Simulation summary

Formula & Symmetry & System & Method & Volume [Å³/atom] \\
\hline
Cd7 Mg1 S5 Se3 & P3m1 & - & SevenNet-0 (machine-learned potential) & 27 \\
As8 Ga5 In3 & R3m & R3m order with 38% unlike pairs & PET-OMAD-S (machine-learned potential) & 25 \\
Pd2 Y1 & Fd$\bar{3}$m & - & TPSS & 19 \\
TaW2Mo13 & P4/mmm & - & PET-MAD-S 1.6 (machine-learned potential) & 16 \\